First-principles data

pristine p(2×2)-reconstructed Ge(100) with buckled dimers, C atom (bonded to 3 H and C; one of 4 alike) of intact adsorbed Si(OEt)4, coverage 0.78 × 10¹⁴ cm⁻² / r²SCAN on r²SCAN+rVV10 geometries / atoms-in-molecules (AIM) charge on C in the ground state: -0.03 e / q_Bader(C) with the core hole (hole charge included): -1.14 e / adsorbate Bader electron gain in the core-hole state (overstates charge transfer): 0.10 / CLS_max − CLS_min for C 1s over like atoms (initial state): 0.18 eV
zinc-blende gallium phosphide (space group F4̄3m), interstitial hafnium atom (Hfᵢ), in the most stable geometry along its diffusion pathway / r²SCAN (remark: not checked against measurements) / relaxation volume in charge state +4 with the Fermi level at the valence band maximum: 35.8 Å^3 / relaxation volume in charge state +4 with the Fermi level at the conduction band minimum: 23.5 Å^3
*CH₃C(O)CHCCH₂ → *CH₂CCHC(CH₂)O + *H on the Al/Ru-terminated RuAl(110) facet / harmonic transition-state theory on r²SCAN+rVV10//rev-vdW-DF2 (remark: the same calculation in rev-vdW-DF2 missed its lab check on barriers; the slab's lower magnetic state isn't used) / 200 °C forward rate constant, log10(k/s⁻¹): 8.6 / 300 °C forward rate constant, log10(k/s⁻¹): 9.3 / 400 °C forward rate constant, log10(k/s⁻¹): 9.7 / 300 °C reverse rate constant per site at unit coverages, log10(k/s⁻¹): 6.9 / log10 of the reactive sticking coefficient at 300 °C: 0.0
amorphous InGaZnO_x (In/Ga/Zn molar ratio 1/3/6), Zn atom (bonded to 4 O at 1.88 to 2.13 Å), quenched, defect-free, sample ID 6 / HSE06 on r²SCAN geometries (remark: such values missed their lab check; a learned potential made the glass) / ⁶⁷Zn NMR quadrupolar coupling parameter C_Q: 32.4 MHz
the gas-phase dissociative electron attachment e⁻ + TeH(OtBu) → Te(OtBu)⁻ + H / B2GP-PLYP-D3(BJ)//ωB97X-D3(BJ) (remark: not checked against measurements) / thermochemical reaction threshold ΔE(0 K): 0.73 eV
ordered Ga₀.₈₇₅Al₀.₁₂₅As (space group F4̄3m), zinc dopant on an aluminum site (ZnAl), chemically ordered alloy / r²SCAN / Bader charge on Zn for defect charge state q = -1: 0.58 e
hydroxylated α-Al2O3(0001), with 15.3 bridging OH per nm², C atom (in C7H11NZr; bonded to 3 H and N; one of 2 alike) of the adsorbed product of the step O-H* + O-Zr(C5H5)(NMe2)2* → (O)2Zr(C5H5)(NMe2)* + HNMe2 (earlier: ZrCp(NMe2)3 binds at O-H and loses NMe2 as HNMe2), coverage 0.73 per nm² / r²SCAN+rVV10 (remark: the product may have lower forms) / C-H bond length (min): 1.09 Å / longest C–H bond length: 1.10 Å / r(C-N): 1.45 Å / height z (z = 0 at the top heavy atom of the adsorbate-free surface): 2.9 Å
cubic Y2O3 (space group Ia-3), Si on Y's site next to a vacancy of O, charge -1, C1 symmetry, local vibrational mode: the 2nd highest of 2 / PBEsol at r²SCAN's lattice (remark: its lab check passed, but had no case like this) / harmonic wavenumber: 668 cm-1